DFT results

Task: estimate the r²SCAN result for ZnRh2Ru (P4/mmm, #123).
Answer: bare Drude plasma energy 5.90 eV, lowest bare plasma energy over all polarisations 4.69 eV, −ε′/ε″ (633 nm) 0.35, solar absorptance αs (opaque) 26 %, luminous transmittance T_lum for a 10 nm thin film 10 % and spectral extent of optical hyperbolicity 0.00 eV